| Compound | Space group | Case | Method | Remark | Result |
|---|---|---|---|---|---|
| BaSr$_2$Tl$_3$Sn$_3$H$_3$ | R3 | - | rSCAN | doubtful: the gap is so narrow that the bands may be crossed or inverted | theoretical VBM–CBM gap 0.1 eV |
| CsRbIn$_2$O$_2$ | Cm | - | r²SCAN+D3(BJ) | - | harmonic mean of the directional hole effective masses 1.089 m_0 |
| HfVF6 | Fm-3m | - | r²SCAN | - | heat of formation -3.7 eV atom⁻¹ |
| Li$_3$CoO$_4$ | Cmmm | - | r²SCAN | not the ground state | volume 8 Å³ per atom |
| Rh2ZnIn | P4/mmm | -1% biaxial strain in the (110) plane | mBEEF | - | volume 15 Å³ per atom |
| Ca$_2$OPo | P4/nmm | - | GAM | - | heat of formation -1.8 eV atom⁻¹ |
| W4AlGe | I422 | on the lattice of Ta4AlGe | PBEsol | without LO-TO splitting | ω$_{max}$(Γ) 412 cm-1 |
| half-Heusler TiPtGe | F-43m | -0.8% biaxial strain in the (001) plane | PBEsol | - | volume 17 Å³ per atom |